Ti3Re3Ge2Si (No. 189)
functional: DFT-r2SCAN
bulk modulus: 228 GPa

Nb5GaSn2 (No. 140)
functional: DFT-PBE
energy of formation: -0.24 eV per atom